Computed values

Within r²SCAN ΔSCF on r²SCAN+rVV10 geometries, a surface Hf atom (bonded to 5 O, and to F of the adsorbate; 0.9 Å below the adsorbate-free surface's top heavy atom; one of 2 alike) beside reacted F2 (split into 2 × F (on Hf)) on clean monoclinic HfO₂(001) surface (areal coverage of 0.95 per square nanometer) (remark: its lab check passed, but had no case like this; the surface is metastable, as it has a lower form; its calibration, in a metal, may not carry over; other products may be lower; less sure for a transition metal in a compound) is found to have a Hf 4f7/2 BE (vs. E_vac of the adsorbate-free surface, one-point calibration to experiment) of 22.47 eV.